## SrBiAs (No. 63), (001)-oriented surface, 10.8 Å slab
optB88-vdW results
WF: 3.83 eV

## Hf$_2$TaS$_3$Se$_3$ (No. 146), nanosheet, thickness of 2 layers
r2SCAN+rVV10 results
remark: doubtful
WF: 5.04 eV